Simulation summary

| compound | space group | case | functional | remark | formation energy (E$_F$ = E$_g$/2) [eV] |
|---|---|---|---|---|---|
| monoclinic Rb$_2$Na$_3$ReO$_6$ | C2/m, no. 12 | Mo incorporated on the Re sublattice, in the growth regime where the defect forms most readily | r2SCAN with HSE06 band edges | further charges may be stable | 1.12 |